## monoclinic barium bismuthate (space group No. 12)
hybrid DFT (HSE06) results
formation enthalpy: -1.78 eV per atom

## GeSi2C2Sn (space group P3m1)
DFT-LDA results
remark: doubtful: it includes the strain energy of another functional's geometry
formation enthalpy: 0.49 eV per atom

## Ga6P4AsSb (space group P3m1)
hybrid DFT (HSE06) results
formation enthalpy: -0.41 eV per atom

## MgSiF$_6$ (magnesium silicofluoride) (space group No. 225)
DFT (r2SCAN) results
formation enthalpy: -3.55 eV per atom

## LaCuOS (space group P4/nmm)
hybrid DFT (HSE06) results
formation enthalpy: -2.23 eV per atom

## Mn$_2$Pt$_3$ (space group No. 139)
DFT-LDA results
remark: not the ground state; doubtful: it relaxed to a cell whose proportions differ from the given one's by over 8%
formation enthalpy: -0.11 eV per atom

## SrPt3Zn2 (space group P6/mmm)
hybrid DFT (HSE06) results
remark: doubtful: it includes the strain energy of another functional's geometry
formation enthalpy: -0.84 eV per atom

## SbSeCl (space group No. 11)
SevenNet-0+D3(BJ) (machine-learned potential) results
formation enthalpy: -0.62 eV per atom

## Ta$_3$NbAs$_4$O$_4$ (space group No. 1)
r2SCAN+rVV10 results
formation enthalpy: -1.42 eV per atom

## Hf2SiGeO8 (space group C222)
SevenNet-l3i5+D3(BJ) (machine-learned potential) results
formation enthalpy: -2.74 eV per atom

## tetragonal In3AlBi4 (space group #115)
r2SCAN+D4+SOC results
formation enthalpy: -0.01 eV per atom

## Zn$_2$InN (space group No. 194)
DFT (PBEsol) results
formation enthalpy: 0.21 eV per atom

## HfGe3Zr4N2 (space group Fmmm)
rev-vdW-DF2 results
remark: doubtful: it includes the strain energy of another functional's geometry
formation enthalpy: -0.45 eV per atom

## AgGeSeF (space group No. 129)
DFT (r2SCAN) results
formation enthalpy: -0.71 eV per atom

## K$_2$H$_6$GeO$_6$ (space group No. 148)
DFT (PBEsol) results
formation enthalpy: -1.43 eV per atom

## WNbFe (space group No. 74)
DFT (r2SCAN) results
formation enthalpy: 0.36 eV per atom

## Mg$_3$TaIr$_4$ (space group No. 123)
RPA@r2SCAN results
formation enthalpy: -0.56 eV per atom

## RbLiMgSe$_2$ (space group No. 119)
TM results
formation enthalpy: -1.34 eV per atom

## Mn$_2$B (dimanganese boride) (space group No. 140)
DFT (PBEsol) results
formation enthalpy: -0.50 eV per atom
measured: formation enthalpy = -91.6 kJ/mol (tetragonal, 298 K)

## SrCaPt$_2$Ga (space group No. 44)
SevenNet-0 (machine-learned potential) results
formation enthalpy: -0.92 eV per atom

## Sc$_2$HfPt$_2$ (space group No. 164)
BLYP results
formation enthalpy: -1.10 eV per atom

## Sc$_5$Y$_3$N$_8$ (space group No. 99)
DFT-LDA results
remark: doubtful: it includes the strain energy of another functional's geometry
formation enthalpy: -2.24 eV per atom

## TaAu$_5$ (space group No. 123)
WC results
formation enthalpy: -0.06 eV per atom

## YRh$_3$P (space group No. 107)
DFT (r2SCAN) results
formation enthalpy: -1.00 eV per atom